W3Se2Te4 (P-6m2) (-0.8% uniaxial strain along [0001]) was studied in rVV10, where its E_strained − E_unstrained equals 0.268 meV atom⁻¹ and its uniaxial stress (tension positive) equals -0.423 GPa.

Within r2SCAN+D3(BJ), 1T-SiTe2 (P-3m1, no. 164) (-2% axial strain in the [11-20] direction) is found to have a volume of 27.6 A^3/atom.

MoAl3 (P4/mmm) was studied in DFT-HSE06, where its E_form equals -0.05 eV atom⁻¹.

Within DFT-r2SCAN, MgAgZn2Se4 (I-42m) is found to have a unit cell dimension a of 5.640 Å, a c of 12.27 Å, a ρ_calc of 4.925 g cm⁻³ and an average distance from each atom to its closest neighbor of 2.483 Å.

Within DFT-HSE06, monoclinic Y4Sc2C3 (C2/m, no. 12) is found to have a bulk modulus B of 73 GPa.

orthorhombic PtGeTe (Pmn21, no. 31) was studied in DFT-r2SCAN, where its DOS within ~0.2 eV of E_F equals 0.133 states/eV per atom, its ħω_p (directional average) equals 2.126 eV and its direction-averaged resistivity scaling figure of merit (ρ_0λ) equals 66.33 10⁻¹⁶ Ω m².

Within PET-OMat-S (machine-learned potential), cubic HfCu2Al (Fm-3m, no. 225) (using the TiCu2Al cell parameters) (remark: without LO-TO splitting) is found to have a maximum zone-center phonon frequency (no LO-TO splitting) of 296 cm^-1.

Within DFT-PBEsol, cubic PtCoSi (F-43m, no. 216) is found to have a C44 of 60.83 GPa, a ħω_p (directional average) of 6.004 eV, a direction-averaged resistivity scaling figure of merit (ρ_0λ) of 8.852 10⁻¹⁶ Ω m², a Voigt-Reuss-Hill Poisson ratio ν_VRH of 0.340, a polycrystalline longitudinal elastic wave velocity v_l of 5.314 km s⁻¹ and an aggregate shear-wave velocity V_S of 2.615 km s⁻¹.

Within DFT-PBEsol, ZnCdSSe (Cm) (+1% biaxial strain in the (001) plane) (remark: doubtful) is found to have a total (electronic + ionic) dielectric constant of 10.1.

wurtzite MnTe (P63mc) was studied in PET-OMat-S (machine-learned potential) (remark: not the ground state), where its frequency of the lowest Γ-point optical mode (negative values denote imaginary frequencies) equals 38.68 cm^-1.

hexagonal LaPdSn (P63/mmc, no. 194) was studied in DFT-HSE06 (remark: without LO-TO splitting), where its maximum zone-center phonon frequency (no LO-TO splitting) equals 171 cm^-1.

Within revTPSS, triclinic RbPbSbBr5Cl (P1, no. 1) (remark: doubtful: it includes the strain energy of another functional's geometry) is found to have an energy relative to the composition-weighted average of RbPbSbCl6 and RbPbSbBr6 in their P312 forms of 2.561 meV atom⁻¹.